Computed values

HfPb2GeO8 (Immm) / DFT-PBEsol (remark: doubtful: the gap is so narrow that the bands may be inverted) / hole effective mass (harmonic mean over directions) 1.780 mₑ
ordered Al2Hf0.5Ti0.5O5 (Amm2) / r²SCAN+D3(BJ) / hole effective mass (harmonic mean over directions) 1.069 mₑ / Γ-point frequency of the computational cell's topmost phonon branch 886.7 1/cm
Hf2H4SeS3 (Cm) / r²SCAN+D3(BJ)-ATM / hole effective mass (harmonic mean over directions) 0.358 mₑ
calcium indate (CaIn2O4) (Cmcm) / BLYP (remark: doubtful) / hole effective mass (harmonic mean over directions) 2.024 mₑ
ordered Sc0.25In0.5Al0.25N (Amm2) / MGGAC (remark: doubtful) / hole effective mass (harmonic mean over directions) 1.219 mₑ
zinc zirconate (ZnZrO3) (Pnma) / r²SCAN+D3(BJ)-ATM / hole effective mass (harmonic mean over directions) 1.029 mₑ
ordered AlAs0.2Sb0.8 (R3m) / TASK / hole effective mass (harmonic mean over directions) 0.253 mₑ
Ba2AgP (R-3m) / DFT (LDA) / hole effective mass (harmonic mean over directions) 0.854 mₑ / GH 13.73 GPa / polycrystalline Young's modulus (Hill) 35.54 GPa / C11 49.96 GPa / C12 16.96 GPa
ScSbGa2O6 (Pcc2) / HSEsol+SOC (remark: doubtful) / hole effective mass (harmonic mean over directions) 1.441 mₑ
SrSc2ZrO6 (P-3m1) / DFT-PBEsol (remark: doubtful) / hole effective mass (harmonic mean over directions) 1.734 mₑ
K2AgYI6 (R3) / WC / hole effective mass (harmonic mean over directions) 0.794 mₑ
CaIn2TiO6 (R3) / DFT (r2SCAN) (remark: doubtful) / hole effective mass (harmonic mean over directions) 3.902 mₑ
ScFClI (R3m) / r²SCAN+D3(BJ) (remark: doubtful) / hole effective mass (harmonic mean over directions) 0.577 mₑ
Zn8Se5Te3 (P3m1) / DFT-PBEsol / hole effective mass (harmonic mean over directions) 0.267 mₑ / GH 25.88 GPa / polycrystalline Young's modulus (Hill) 67.55 GPa / C11 94.18 GPa / C12 42.87 GPa
Tl2PbGeBr6 (R3) / BLYP / hole effective mass (harmonic mean over directions) 0.560 mₑ
HgSc4Sb4S (R3m) / hybrid DFT (HSE06) (remark: doubtful) / hole effective mass (harmonic mean over directions) 4.541 mₑ
Ba3OS2 (P-3m1) / DFT-PBEsol / hole effective mass (harmonic mean over directions) 0.637 mₑ / GH 23.44 GPa / polycrystalline Young's modulus (Hill) 61.24 GPa / C11 76.14 GPa / C12 43.43 GPa
Au2MgSiS4 (Pmn21) / DFT-PBEsol (remark: doubtful) / hole effective mass (harmonic mean over directions) 0.736 mₑ
MnZn3Te4 (P-42m) / DFT (r2SCAN) / hole effective mass (harmonic mean over directions) 0.363 mₑ / maximum spin magnetic moment on a single atom 4.476 μ_B
LiZn2AlSe4 (I-42m) / vdW-DF2 / hole effective mass (harmonic mean over directions) 0.445 mₑ
Pb3HgSeTe3 (Amm2) / DFT (r2SCAN) / hole effective mass (harmonic mean over directions) 0.160 mₑ
Hg2C2P3N (P21) / r²SCAN+rVV10 / hole effective mass (harmonic mean over directions) 0.417 mₑ / Γ-point frequency of the computational cell's topmost phonon branch 2138 1/cm
Ca2CdSe2F2 (P-4m2) / DFT (r2SCAN) (remark: doubtful) / hole effective mass (harmonic mean over directions) 1.068 mₑ
ordered Ge0.5Si0.5S2 (I-4) / DFT (LDA) (remark: doubtful) / hole effective mass (harmonic mean over directions) 1.009 mₑ